We ran SevenNet-l3i5 (machine-learned potential) on Zr4FePd (space group P4/mmm) and found that its ΔEf is -0.31 eV atom⁻¹.
We ran AM05 on Ti4ZrV3C4 (space group R3m) (remark: doubtful: it includes the strain energy of another functional's geometry) and found that its ΔEf is -0.54 eV atom⁻¹.